Calculated properties

With PET-OMat-S (machine-learned potential), we obtain for Ag8In in I4/mmm, No. 139 a lowest optical phonon frequency at Γ (imaginary shown as negative) of 76.12 cm-1.
Calculations on Sc3MgGa2 in P4/mmm, No. 123 (in the unit cell of Sc3ZnGa2) with PET-OMAD-S (machine-learned potential) yield a lowest optical phonon frequency at Γ (imaginary shown as negative) of 115.8 cm-1.
Calculations on Pb4SnSTe4 in R-3m, No. 166 ((10-10) in-plane biaxial strain of +1%) with PET-OMAD-S (machine-learned potential) yield a lowest optical phonon frequency at Γ (imaginary shown as negative) of 26.31 cm-1.
With DFT (PBEsol), we obtain for CdZn3S4 in R3m, No. 160 a lowest optical phonon frequency at Γ (imaginary shown as negative) of 41.45 cm-1, an average lattice thermal conductivity at 300 K of 11.04 W/mK, a phonon thermal conductivity perpendicular to the c-axis at 300 K of 12.56 W/mK and an average lattice thermal conductivity of the isotopically pure crystal at 300 K of 11.74 W/mK.
With DFT (PBEsol), we obtain for KSeO2Cl in P21/m, No. 11 a lowest optical phonon frequency at Γ (imaginary shown as negative) of 27.43 cm-1, a mean electronic dielectric constant ε_∞ of 4.003 and a directionally averaged long-wavelength refractive index of 2.001.
With HSE06 hybrid DFT, we obtain for Ca4TeSeF4 in Cmmm, No. 65 ((001) in-plane biaxial strain of +1%) a lowest optical phonon frequency at Γ (imaginary shown as negative) of 62.86 cm-1.
Calculations on MoSi2-type Cr2Al ((110) in-plane biaxial strain of -0.8%) with HISS yield a lowest optical phonon frequency at Γ (imaginary shown as negative) of 275.0 cm-1.
Calculations on Al4NP2As in Pmm2 (-0.5% uniaxial strain along [001]) with DFT (PBEsol) yield a lowest optical phonon frequency at Γ (imaginary shown as negative) of 87.56 cm-1.